First-principles data

At the r²SCAN level, interstitial H at the Σ5 (210)[001] symmetric tilt grain boundary in rock-salt TiN (solute in its most stable interstitial site, area per solute 0.80 nm²) (remark: not checked against measurements) shows an energy change on segregation from an interstitial site in bulk TiN (negative if energetically favourable) of -2.80 eV.

At the RPBE on r2SCAN geometries level, a recoiling N atom in GaN [P63mc] (wurtzite structure, bonded to 4 Ga, 192-atom cell at 0 K, kicked about 3° off [10-10], 59° from pointing at a bonded neighbour, on a line that passes 0.5 Å from the Ga atom 3.7 Å ahead, one trajectory after a recoil of 20.6 eV) (remark: not checked against measurements) shows an E_stored (relaxed defect configuration) of 7.73 eV.

At the r2SCAN molecular dynamics level, the O recoil in indium gallium zinc oxide InGaZnO4 (layered, Ga/Zn-ordered structure, axes b < a < c, bonded to 2 Ga and 2 Zn, 182-atom cell at 0 K, kicked about 3° off [-100], 58° from pointing at a bonded neighbour, on a line that passes 0.5 Å from the Ga atom 3.9 Å ahead) (remark: this method missed its lab check in oxides; may be off, as a trajectory didn't conserve energy well; from the kinematics of one head-on collision with a free atom) shows an E_min of Xe ions to transfer E_d (any surviving defect) of 61.2 eV and a minimum incident electron energy to transfer the threshold displacement energy (any surviving defect) of 151 keV.

According to r2SCAN+rVV10, F at the Cu(111)/bilayer graphene coincidence interface (one solute in every 0.66 nm², 12:13 surface cells coincident, 16.1° twist, graphene lattice strained by -1.5% and -1.5%) (remark: not checked against measurements; an idealized interface, with no sites tried inside the graphene) has a solute binding energy at the most stable site relative to a substitutional site in bulk Cu, negative if bound of -2.08 eV.

At the HSEsol level, the La_Hf-P_Si complex in zircon-type HfSiO4 (most stable configuration of each charge state) (remark: not checked against measurements) shows an Ω_rel for q = -2 with E_F at the valence-band maximum of 21.9 Å³, a relaxation volume for q = -2, E_F at the CBM of 14.7 Å³, a change in formation energy per unit tensile biaxial strain in the (001) plane for charge state -2 with the Fermi level at the valence band maximum of -372 meV/%, a strain sensitivity of the defect formation energy under [100] uniaxial tensile stress, signed minimum over orientations (q = -2, Fermi level at VBM) of -178 meV/% and a strain coefficient of the formation energy (tension positive) for uniaxial loading along [100] with free lateral relaxation, most positive over orientations, charge -2, Fermi level at E_V of -174 meV/%.

According to r²SCAN, an excess hydrogen atom in a-Ti47N33O20 (average over simulation cells, lowest-energy site half occupied, in equilibrium with H2 treated as an ideal gas) (remark: not checked against measurements; a learned potential made the glass) has a log₁₀(p/bar) of the gas at 25 °C of -10.6, a log₁₀(p/bar) of the gas at 100 °C of -7.1 and a log₁₀(p/bar) of the gas at 400 °C of -0.8.

According to HISS, O_As in zincblende AlAs (net magnetization 1 μB (q = 0), 0 μB (q = -1)) (remark: this method missed its lab check) has a transition level ε(0/-1) measured from the VBM of 1.75 eV and a transition level ε(0/-1) measured down from the CBM of 0.63 eV.

According to harmonic transition-state theory on rev-vdW-DF2, the surface reaction Si3H8_ad → SiH3SiHSiH3_ad + H_ad on Si-terminated Mo3Si(110) in the presence of 17.0 coadsorbed O per nm² (surface cell area 1.35 nm²) (remark: this method missed its lab check on clean surfaces' barriers; the layer has a lower arrangement that the search missed; the saddle has no imaginary mode on a rigid slab; the surface itself rearranges; counts from the reactant's rearranged layer; the top may be too high, as its layer is in a higher form than the reactant's; the search may have missed a lower arrangement of the layer; may include a further rebuilding of the surface; may be too fast, as any rise to the separated fragments isn't counted) has a log10 of the reactive sticking probability at 300 °C, assuming no blocking by the layer of -13.0.